Simulation summary

AcPt2Si2 in C2/m, No. 12
functional: DFT (r2SCAN)
formation energy from the elements: -1.0 eV atom⁻¹

15 µm, 8 × 10¹⁵ cm⁻³ doped 4H-GaN epilayer
functional: DFT (PBEsol)
energy relative to the constituent binaries: 3.4 meV atom⁻¹

Sr3GaP3 in Cmce, No. 64
functional: hybrid DFT (HSE06)
theoretical bandgap: 1.4 eV

Ba4RhPt3 in P-3m1, (0001) surface
functional: DFT (r2SCAN)
γ_surf: 0.7 J/m2

SrMnF6 in R-3m, No. 166
functional: DFT (r2SCAN)
formation energy from the elements: -3.3 eV atom⁻¹

H|Ge1Si1|H at +1% strain with 6×10¹² holes per cm²
functional: our DFT code (LDA, charged gate)
Stark shift ΔE_g: 9 meV
V_gate: -0.754 V
SiO₂-equivalent thickness of the total gate capacitance: 1.74 nm

Ba3Sc2O5I2 in I4/mmm, No. 139
functional: r²SCAN with spin-orbit coupling
r²SCAN spin-splitting energy ΔE at the VBM: 0.000 meV
α_R (VBM, r2SCAN): 0.00 eV Å
CBM spin splitting (r2SCAN): 0.000 meV
α_R (CBM, r2SCAN): 0.00 eV Å
valley splitting at the valence band maximum (r2SCAN): 0.000 meV

Ir3Zn in R-3m, No. 166
functional: DFT (r2SCAN)
ρ_calc: 19.00 g/cm^3
decomposition energy (negative if stable): 54 meV atom⁻¹
cohesive energy of the solid: 5.78 eV atom⁻¹
total density of states (TDOS) at E_F: 0.87 per eV per atom

Ba2IrGa in Pnma, (100) surface, another cut
functional: DFT (r2SCAN)
E_vac − E_F: 1.8 eV

Ga4As2Se3 in Imm2, No. 44
functional: r²SCAN+rVV10
magnetization M: 0.0 μB/atom

ordered Cs0.5K0.5S in P6_3/mmc, No. 194
functional: r²SCAN+rVV10
magnetization M: 0.0 μB/atom

ThGa2 in I4_1/amd, No. 141
functional: DFT (PBE)
ρ_calc: 9.17 g/cm^3
decomposition energy (negative if stable): -59 meV atom⁻¹
cohesive energy of the solid: 4.48 eV atom⁻¹
total density of states (TDOS) at E_F: 0.16 per eV per atom

Hg7P4Cl6 in Pa-3
functional: r²SCAN+rVV10
formation energy from the elements: -0.6 eV atom⁻¹

Cu-doped ZnTe (10^19.2 cm⁻³) grown at 850 °C with an anion share of 1
functional: VASP (PBEsol with hybrid band edges)
log10 of the free hole concentration p in cm⁻³: 18.46
common logarithm of the solubility per cubic centimeter: 19.72
thermodynamic supersaturation: -0.184 eV

ZnAl2Sb2I2 in P-4m2, No. 115
functional: r²SCAN+D4
atomic volume: 33 Å³/atom

YPdTe in F-43m, (110) surface
functional: r²SCAN+rVV10
γ_surf: 0.6 J/m2

InSe grown in a hydrogen ambient (10^0 bar, 650 °C, anion share 1) with P at a doping level of 10^18.22 cm⁻³ and given a post-growth anneal at 600 °C
functional: VASP (PBEsol with hybrid band edges)
log10 of the free hole concentration p in cm⁻³: 16.60

1T-tin diselenide
functional: r²SCAN+rVV10
magnetization M: 0.0 μB/atom

Pb9Te10 in R-3m, No. 166
functional: DFT (r2SCAN)
magnetization M: 0.0 μB/atom

K2MgCl4 in I4/mmm, No. 139
functional: evGW0 from r²SCAN
minimum direct band gap (evGW0): 8.94 eV

LaPoI in P21/c
functional: an optimally tuned hybrid (PBE-based)
tuned short-range Hartree–Fock exchange fraction: 32.5 %
WF spread Ω for the orbital used to tune the hybrid: 3.82 Å²

Be-doped BAs (10^19.73 cm⁻³) grown at 800 °C with an anion share of 1
functional: our DFT code (r²SCAN)
remark: an upper limit
log₁₀(compensating charge density/cm⁻³): 12

Si(111) functionalized with 1/3 ML each of CN, H and OCH3 under −1.5% strain
functional: VASP (PBE)
reaction energy for surface grafting: -0.205 eV per site
IE: 5.71 eV
EA: 5.27 eV

NiBi2 in P-3m1, No. 164
functional: DFT (r2SCAN)
ρ_calc: 10.45 g/cm^3
decomposition energy (negative if stable): 37 meV atom⁻¹
cohesive energy of the solid: 3.04 eV atom⁻¹
total density of states (TDOS) at E_F: 0.48 per eV per atom